First-principles data

CH2CH2I adsorbed on Mo(110) precovered with 5.3 Br per nm², 1.12 nm² cell by optB88-vdW//rev-vdW-DF2 (remark: the same calculation in rev-vdW-DF2 missed its lab check on clean surfaces; the layer rearranges into a higher form than its reference, and a lower one may exist; an adsorbed state may be short-lived) -> energy of formation from CH₄(g), HI(g) and H₂(g) 1.02 eV, weakening of adsorption relative to the clean surface (positive if weaker) 0.17 eV
PFO* on Co(0001) by rev-vdW-DF2 (remark: this method missed its lab check) -> E_form using H₂O, PH₃, HF and H₂ gases as references -1.97 eV
atomic Al adsorbed on Al/Ni-terminated NiAl(110) precovered with 5.3 Al(CH3) per nm², 0.94 nm² cell by RPBE//rev-vdW-DF2 (remark: the same calculation in rev-vdW-DF2 missed its lab check on clean surfaces) -> formation energy relative to Al(s) 0.26 eV, weakening of adsorption relative to the clean surface (positive if weaker) -0.07 eV
interstitial H near the interface of pseudomorphic Ge on Si(001), 7.3 Å into the Ge from interface 1, bonded to 2 Ge at charge +1 and to 1 Ge at charge -1, E_F at the Ge VBM, vs. H₂ molecules by HISS (remark: one site in one model; not checked against measurements) -> formation energy, charge state +1 1.68 eV, formation energy, charge state -1 2.12 eV
atomic H adsorbed on Rh(111) precovered with 9.9 H per nm², 1.01 nm² cell by RPBE//rev-vdW-DF2 (remark: the same calculation in rev-vdW-DF2 missed its lab check on clean surfaces) -> formation energy relative to H₂(g) -0.32 eV, weakening of adsorption relative to the clean surface (positive if weaker) 0.05 eV
Ni(tmeda) adsorbed on Si-terminated NiSi2(111) precovered with 5.2 Cl per nm², 1.15 nm² cell, tmeda: tetramethylethylenediamine by rev-vdW-DF2 (remark: this method missed its lab check on clean surfaces) -> formation energy taking Ni(s), CH₄(g), NH₃(g) and H₂(g) as the reference states 3.72 eV, weakening of adsorption relative to the clean surface (positive if weaker) -0.14 eV
interstitial H near the a-ZrO₂/a-Al₂O₃ interface, depth of 1.4 Å in amorphous Al₂O₃ from interface 2, 1 O neighbor(s) in charge state +1, 1 Zr neighbor(s) in charge state -1, E_F = E_VBM of a-ZrO₂, referenced to molecular H₂ by HISS (remark: one site in one model; includes a wider rearrangement of the stack; its depth differs with its charge; not checked against measurements) -> formation energy, charge state +1 -4.17 eV
nitrogen vacancy near the Si₃N₄/GaN(11̄00) interface, 1.6 Å into the GaN from interface 2, at a site bonded to 4 Ga, Fermi level at the VBM of GaN, against N2 molecules by HISS (remark: one site in one model; not converged with the cell's size; not checked against measurements) -> formation energy, charge state +3 -1.61 eV
TaCp adsorbed on Si-terminated TaSi2(10-12) precovered with 11.8 Si per nm², periodic surface cell of 1.53 square nanometres by optB88-vdW//rev-vdW-DF2 (remark: the same calculation in rev-vdW-DF2 missed its lab check on clean surfaces) -> energy of formation from Ta(s), CH₄(g) and H₂(g) 3.17 eV, weakening of adsorption relative to the clean surface (positive if weaker) -0.47 eV
CHC(C)CH(O)CC* on Ir(100) by optB88-vdW//rev-vdW-DF2 (remark: the same calculation in rev-vdW-DF2 missed its lab check) -> energy of formation from CH₄(g), H₂O(g) and H₂(g) 8.34 eV
W_Ga point defect close to the interface of amorphous Al₂O₃ on amorphous InGa₃Zn₂O₈, 0.6 Å into the amorphous InGa3Zn2O8 from interface 1, at a site bonded to 4 O, Fermi level at the VBM of amorphous InGa3Zn2O8, against bcc W and α-Ga by HSE06 (remark: one site in one model; includes a wider rearrangement of the stack; a hybrid's energy for a metal is a doubtful reference; not checked against measurements) -> formation energy, charge state +1 -1.80 eV
CCCHCC(ads) on RuAl(110) with Al/Ru termination by optB88-vdW//rev-vdW-DF2 (remark: the same calculation in rev-vdW-DF2 missed its lab check) -> formation energy relative to CH₄(g) and H₂(g) 6.89 eV
V_Ge near the SiO₂/Si₀.₇₅Ge₀.₂₅(110) interface with Si₀.₇₅Ge₀.₂₅ coherently strained to Si, 6.8 Å into the Si₀.₇₅Ge₀.₂₅ from interface 1, site bonded to 1 Ge + 3 Si, E_F at the Si₀.₇₅Ge₀.₂₅ VBM, vs. Ge by HSE06 (remark: one site in one model; a nearby site is lower; a lower state of another sort isn't counted; not converged with the cell's size; not checked against measurements) -> formation energy, charge state +1 3.99 eV
near-interface V_O in a Hf₀.₅Zr₀.₅O₂/SiO₂/Si(001) heterostructure, 0.6 Å into the amorphous SiO2 from interface 2, the first interface of SiO2 with Hf0.5Zr0.5O2, at a site bonded to 2 Si, Fermi level at the VBM of Si, against O2 molecules by HSE06 (remark: one site in one model; the carrier is trapped on other atoms nearby; not converged with the cell's size; not checked against measurements) -> formation energy, charge state +1 6.94 eV
SiH₃ on the Ni-precovered (7.8 atoms nm⁻²), Ni/Si-terminated NiSi(111) surface, periodic surface cell of 1.16 square nanometres by RPBE//rev-vdW-DF2 (remark: the same calculation in rev-vdW-DF2 missed its lab check on clean surfaces; an adsorbed state may be short-lived) -> formation energy relative to SiH₄(g) and H₂(g) -1.12 eV, weakening of adsorption relative to the clean surface (positive if weaker) -0.59 eV
interstitial oxygen close to the interface of o-HfO₂(100) with amorphous SiO₂, 0.1 Å into the orthorhombic HfO2 from interface 1, bonded to 4 Hf at charge +1, bonded to 3 Hf at charge -2, Fermi level at the VBM of orthorhombic HfO2, against O2 molecules by HISS (remark: one site in one model; the defect moves or rebonds away from this site; not checked against measurements) -> formation energy, charge state +1 -1.17 eV, formation energy, charge state 0 1.09 eV
one F atom replacing one O atom in amorphous Ga-Zn oxide (Ga:Zn atomic ratio 1:2), oxygen position formerly bound to gallium (1.77 Å) and zinc (1.90, 1.96 Å), electron chemical potential at the CBM, atomic references ½F₂ and ½O₂ by DD-PBE0 (remark: a learned potential made the glass; not checked against measurements; one site in one model; the ion has left its site, so it's more like an interstitial near a neutral vacancy) -> formation energy of the defect in the -1 charge state -0.14 eV
interstitial H near the interface of amorphous HfO2 on amorphous In2O3, 3.4 Å into the amorphous HfO2 from interface 1, bonded to 1 O at charge +1, bonded to 2 Hf at charge -1, Fermi level at the VBM of amorphous In2O3, against H2 molecules by HSE06 (remark: one site in one model; its depth differs with its charge; not checked against measurements) -> formation energy, charge state +1 -3.41 eV
HCO adsorbed on Ru(10-15) precovered with 1.2 dmbd per nm², 1.69 nm² cell, dmbd: 2,3-dimethylbutadiene by optB88-vdW//rev-vdW-DF2 (remark: the same calculation in rev-vdW-DF2 missed its lab check on clean surfaces) -> energy of formation from CH₄(g), H₂O(g) and H₂(g) 0.64 eV
Al on Si's site near the interface of SiO2 on the polar faces of Al0.25Ga0.75N, 3.7 Å into the amorphous SiO2 from interface 1, the metal face, (0001), of Al0.25Ga0.75N against SiO2, at a site bonded to 4 O, Fermi level at the VBM of Al0.25Ga0.75N, against fcc Al and Si by r²SCAN (remark: one site in one model; not checked against measurements) -> formation energy, charge state -1 2.41 eV
atomic P adsorbed on Mo/Si-terminated tetragonal MoSi2(110) by RPBE//rev-vdW-DF2 (remark: the same calculation in rev-vdW-DF2 missed its lab check) -> formation energy relative to PH₃(g) and H₂(g) -1.38 eV
Zr replacing Si near the interface of (100)-oriented orthorhombic Hf₀.₅Zr₀.₅O₂ on amorphous SiO₂, 2.0 Å into the amorphous SiO2 from interface 1, at a site bonded to 4 O, Fermi level at the VBM of orthorhombic Hf0.5Zr0.5O2, against hcp Zr and Si by HISS (remark: one site in one model; a hybrid's energy for a metal is a doubtful reference; not checked against measurements) -> formation energy, charge state 0 -1.13 eV
O-site Cl dopant in amorphous InGaZnO (In/Ga/Zn = 3/2/1), nearest neighbors of the original O atom: Ga (1.89 Å), Zn (1.94 Å), In (2.18 Å), In (2.49 Å), E_F = E_C, vs. ½Cl₂ and ½O₂ by HSE06 (relaxed in HSE06) (remark: a learned potential made the glass; not checked against measurements; one site in one model; includes a lasting rearrangement of the glass) -> formation energy of the defect in the +1 charge state 2.00 eV
interstitial O near the interface of SiO2 on the polar faces of 4H-SiC, 2.2 Å into the 4H-SiC from interface 2, the C face, (000-1), of 4H-SiC against SiO2, bonded to 3 Si at charge +2, bonded to 1 C + 2 Si at charge -2, Fermi level at the VBM of 4H-SiC, against O2 molecules by HISS (remark: one site in one model; includes a wider rearrangement of the stack; the defect moves or rebonds away from this site; its depth differs with its charge; not checked against measurements) -> formation energy, charge state +2 -3.50 eV